First-principles data

We ran GGA-PBEsol on the band of the antisymmetric Al-N stretch of NH bonded to three Al (7 modes per cell) on AlN(10-10), with one F on each top Al and one H on each top N (supercell cross-section 0.9 nm²) (remark: not checked against measurements; rough, from few k-points) and found that its IR intensity per cell summed over both in-plane directions is 2000 km/mol.
We ran DLPNO-CCSD(T)/CBS//B3LYP-D4 plus ωB97M-V/SMD solvation on the aqueous cleavage of the Ge-Ge bond of GeH2(GeH3)-GeH3 (a cluster model of germanium) by water (no further explicit waters, etchant at 1 mol/L, direct path with no adduct) (remark: this method missed its lab check; ωB97M-V's barriers for Ge and SiGe are far above those from measured etch rates) and found that its Gibbs free energy of activation ΔG‡ at 25 °C for the greatest climb from the reactants or any previously reached minimum is 211.8 kJ/mol and its log10 of the reaction rate per bond in 1/s from the Eyring equation for pure water at 25 °C is -24.3.
When a loss peak (mostly the antisymmetric Si-O stretch of O bonded to two Si) in the infrared difference spectrum (after less before, reacting groups only, field normal to the surface, 20 cm-1 line width) of the step O-SiMe3* + Al2Me6 → O-Al2Me5* + SiMe4 (earlier: SiMe3(NMe2) binds at O-H and loses NMe2 as HNMe2) on low-cristobalite SiO2(101) (single-silanol coverage: 4.9 nm⁻²) (supercell cross-section 1.6 nm²) is calculated with r²SCAN+rVV10 (remark: not checked against measurements; the product may have lower forms), the integrated IR intensity of a single line as high as the loss peak, per cell is 270 km/mol.
We ran GGA-PBEsol on the solute Co on the (0001) surface of Ru (P63/mmc) (unreconstructed stepped (01-19) slab, A- and B-type steps alternating, terraces 10.5 Å wide on average, Co impurity on an outermost-layer Ru site at the inner corner of the B step (close-packed, triangular microfacet), 8.1 Å of step per impurity) and found that its local magnetic moment on Co is 0.6 Bohr magnetons.
We ran HSE06 hybrid DFT on Al on Si's site next to C on Si's site in 3C-SiC (F-43m) (3C polytype, charge 0, spin 1/2, about Cs symmetry, nucleus: Si with 4 C at 1.88 to 1.93 Å, 3.31 Å from the atom with the most spin, mean of 2 alike) (remark: the isotropic part lacks core polarization) and found that its ²⁹Si isotropic hf coupling (A_xx + A_yy + A_zz)/3 is 4.93 MHz and its axial component b of the ²⁹Si hyperfine tensor (A∥ = a + 2b) is -0.25 MHz.
When a surface N atom (bonded to 3 Si, and to Hf of the adsorbate; level with the adsorbate-free surface's top heavy atom; one of 2 alike) beside intact adsorbed HfCl4 on clean β-Si3N4(10-10) slab (at a coverage of 0.76/nm²) is calculated with r²SCAN ΔSCF on r²SCAN+rVV10 geometries (remark: its lab check passed, but had no case like this; partly dissociated, with a bond stretched by over 18%; at best metastable, as a reacted form is lower), the N 1s binding energy (referenced to the vacuum level of the adsorbate-free surface, calibrated to one measured line) is 404.47 eV, the N 1s chemical shift referenced to the substrate's own N 1s line is 0.96 eV, the ΔBE_initial(N 1s) vs. substrate peak is 1.11 eV and the screening component of the substrate-referenced nitrogen 1s binding-energy shift is -0.15 eV.
When H2* dissociation to 2 H* on Al3Ta(110) (Al-terminated, 6.5 I/nm² precoverage) (cell cross-section 1.4 nm^2) is calculated with harmonic transition-state theory on rev-vdW-DF2 (remark: this method missed its lab check on clean surfaces' barriers; the layer has a lower arrangement that the search missed; the layer rearranges into a higher form than its reference, and a lower one may exist; the saddle is mainly another motion than the bond's breaking), the log10 of the rate constant of the forward reaction in s⁻¹ at 200 °C is 1.8, the log10 of the rate constant of the forward reaction in s⁻¹ at 300 °C is 3.3, the log10 of the rate constant of the forward reaction in s⁻¹ at 400 °C is 4.3 and the log₁₀ of the reaction probability per gas-surface collision at 300 °C, without blocking by the layer is -8.5.
When the reaction OH(surface) + 1/2 F2(g) → F(surface) + 1/2 O2(g) + 1/2 H2(g) on hydroxyl-terminated MgO(111) slab with 13.1 bridging OH per nm², modified by substituting F for 9.8 OH per nm² (0.92 nm^2 surface supercell) is calculated with rev-vdW-DF2//r²SCAN+rVV10 (remark: not checked against measurements), the average reaction energy from zero to this coverage is -1.03 eV.
When cobalt 3-atom cluster on the bare buckled-dimer Si0.5Ge0.5(100) p(2×2) surface (lowest-energy motif found, surface reactions not excluded) is calculated with r²SCAN+rVV10 (remark: an atom lies within the surface; it reacts with the surface, and a lower structure may well be missing), the d_min(Co-Co) in the cluster is 2.70 Å, the nearest-neighbor distance to a surface Ge atom is 2.19 Å, the total Bader charge of the cluster is -0.81 e, the Σm_Hirshfeld over the cluster atoms (spin only) is 2.5 Bohr magnetons and the energy to detach the cluster from the support with its shape held frozen (positive if bound) is 9.72 eV.
We ran RPBE//rev-vdW-DF2 on the reaction AlH3(N(CH3)3)* → AlH2(N(CH3)3)* + H* on Ir(111) precovered with 2.5 Me-amd per nm² (1.61 nm² cell, Me-amd: N,N'-dimethylacetamidinate) (remark: the clean surface's cell may differ in width) and found that its TS energy shift, covered minus clean surface, gas-referenced is 2.46 eV.
When the loss of one H atom from adsorbed (CH3)3CNH2 to the Mo(110) surface, leaving (CH3)3CNH* and H*, at a C6H6 precoverage of 1.7 per nm² (cell cross-section 1.75 nm^2) is calculated with harmonic transition-state theory on optB88-vdW//rev-vdW-DF2 (remark: the same calculation in rev-vdW-DF2 missed its lab check on clean surfaces' barriers; any barrier to entering the layer is left out; may be too fast, as any rise to the separated fragments isn't counted), the log₁₀ of the reaction probability per gas-surface collision at 300 °C, without blocking by the layer is -0.1.
We ran rev-vdW-DF2 on SiH2Cl adsorbed on Si-terminated TaSi2(10-12) precovered with 7.9 CH3 per nm² (1.53 nm² cell) (remark: the surface itself rearranges; the layer has a lower arrangement that the search missed) and found that its shortest bond from adsorbate Si to surface Si is 2.41 Å, its smallest bond length between Si of the adsorbate and Ta of the surface is 2.51 Å, its smallest bond length between H of the adsorbate and Ta of the surface is 1.82 Å, its largest Si-H bond length inside the adsorbate is 1.89 Å and its Si-Cl bond length of the adsorbed species is 2.16 Å.